Simulation summary

The Sb knock-on in AlSb in F-43m (PKA coordinated by 4 Al, 144-atom supercell, 0 K, recoil direction [0.32 -0.48 1], 26° from the direction to a bonded neighbor, impact parameter 1.2 Å with the Al atom 2.4 Å ahead, single trajectory, PKA energy 14.3 eV) was studied in RPBE on r2SCAN geometries (remark: not checked against measurements), where its maximum potential energy along the trajectory relative to the perfect crystal equals 10.01 eV.
Within DFT-r2SCAN, the B knock-on in BN (hexagonal BN structure, atom with 3 N neighbours, 192 atoms at 0 K, lattice from r2SCAN+rVV10, recoil direction [0.82 0.18 -1 0.92] (69° from a bond), passing 0.7 Å from the B atom 4.3 Å along the path, one run with a 35.7 eV recoil) (remark: not checked against measurements) is found to have a maximum potential energy along the trajectory relative to the perfect crystal of 27.94 eV.